Cd₂ZnSeTe₂ (No. 8), Br_{Se}, 1 in 6 by DFT-HSE06 (remark: doubtful: it includes the strain energy of another functional's geometry) → substitution energy 1.48 eV
ZnPb₃S₄ (No. 221) by SCAN → density of states within about 0.4 eV of the Fermi level 0.148 states/eV per atom
Hf3S3Se2Te (R3), sheet, 1 layer by rVV10 → computed smallest direct gap 1.284 eV
Y₂Pt₄InGa₃ (No. 115), Va_{Ga}× (5-fold site), 30-atom cell by TM → density of states within about 0.4 eV of the Fermi level 0.492 states/eV per atom
SrCa₃Cu₄ (No. 156), Ag_{Cu} (site 2 of 4), 1 in 16 by DFT-HSE06 (remark: doubtful: it includes the strain energy of another functional's geometry) → substitution energy -0.09 eV
CaScPt₂Ga₂ (No. 164), (112̄0)-oriented surface, 8.7 Å film by DFT-PBEsol → density of states within about 0.2 eV of the Fermi level 0.698 states/eV per atom
Mg₃Ru₂Ga₃ (No. 189), Ga_{Mg}×, 24-atom cell by HISS → density of states within about 0.4 eV of the Fermi level 0.359 states/eV per atom
Hf8FeCoZn2 (I4/mmm) by DFT-HSE06 → formation energy -0.15 eV per atom
Pd₃Bi₂S₂ (No. 12), Mn_{Pd} (site 2 of 3), 1 in 12 by DFT-HSE06 → substitution energy 0.33 eV
BaFe2H6 (P6/mmm), (10-11) surface, 12.3 Å film by DFT-HSE06 (remark: doubtful: it includes the strain energy of another functional's geometry) → surface energy 0.47 J/m²
BaAgGaGe₂ (No. 119) by DFT-PBEsol → density of states within about 0.4 eV of the Fermi level 0.309 states/eV per atom
Y₂Sc₂GaN₅ (No. 160), Va_{Sc}× (site 2 of 2), 30-atom cell by DFT-PBEsol (remark: doubtful: the moment doesn't fit the electron count, so bands are partly filled on this k-mesh) → net spin moment of the cell 1.883 μB, largest spin moment on one atom 0.236 μB
Sr₃Cu₂Ge₃ (No. 63), Geᵢ×, 32-atom cell by r2SCAN+D3(BJ) → density of states within about 0.4 eV of the Fermi level 0.463 states/eV per atom
Sc₄BiSe₃ (No. 47), Hᵢ×, 32-atom cell by DFT-HSE06 → density of states within about 0.4 eV of the Fermi level 0.454 states/eV per atom
La₄OsRhFe₂Si₈ (No. 8) by MACE-MPA-0 (machine-learned potential) → bulk modulus 105 GPa
wolframite InTaO₄, (001)-oriented surface, 10.3 Å film by DFT-PBEsol → computed band gap 2.77 eV
Hf₂ZrS₃Se₃ (No. 8) by rev-vdW-DF2 → hole mass (harmonic mean over directions) 0.263 m_e, energy of mixing from HfSSe and ZrSSe in the Cm structure -0.561 meV/atom
RbNaMg₂Bi₂ (No. 99), Li_{Mg}, 1 in 8 by TPSS (remark: doubtful) → net spin moment of the cell 0.274 μB, largest spin moment on one atom 0.050 μB
ScCu₅ (No. 216) by DFT-PBEsol → formation energy -0.18 eV per atom
Ru₂B₃ (No. 194) by HISS → density of states within about 0.4 eV of the Fermi level 0.136 states/eV per atom
In₃Ga₂Al₂P₇ (No. 160), Va_{Ga}× (site 1 of 2), 42-atom cell, from the pure elements by DFT-HSE06 (remark: doubtful: it includes the strain energy of another functional's geometry) → formation energy 4.06 eV
CoNi₂Se₄ (No. 12), (001)-oriented surface, 5.3 Å film by HSEsol → density of states within about 0.2 eV of the Fermi level 0.429 states/eV per atom
Th₂S₂SeH₂ (No. 166), 2D sheet, 1 layer by TASK → mean electron effective mass 0.84 electron masses
Mg₅In₆Ga (No. 71) by DFT-HSE06 (remark: doubtful: it includes the strain energy of another functional's geometry) → formation energy -0.09 eV per atom
Sr₂NiH₅ (No. 107), (100)-oriented surface, 10.3 Å film by DFT-r2SCAN → computed band gap 0.00 eV
Sc₃In₅ (No. 65), Al_{In} (site 3 of 3), 1 in 20 by optPBE-vdW (remark: doubtful: it includes the strain energy of another functional's geometry) → substitution energy 0.04 eV
SrLaSi₄ (No. 119), Va_{Sr}×, 30-atom cell, from the pure elements by MACE-MPA-0 (machine-learned potential) → formation energy 2.73 eV
Nb₂PtAl₃ (No. 166) by PBEsol+DMFT → computed band gap 0.00 eV
wolframite-type MgMoO₄, (010)-oriented surface, 11.4 Å film by DFT-PBEsol → electron affinity 4.08 eV
Ti₃Zn₂O (No. 213), (001)-oriented surface, 10.1 Å film by WC (remark: doubtful: it includes the strain energy of another functional's geometry) → surface energy 2.48 J/m²
MgHfZn, (100) thin film, about 8 Å thick, with Cd for the outermost Mg by DFT-r2SCAN → computed band gap 0.00 eV
KAg3ZrSe4 (P-43m), S substituting for Se, 1 in 16 by DFT-HSE06 → computed widest gap near the Fermi level 2.125 eV, computed gap between filled and empty levels 2.125 eV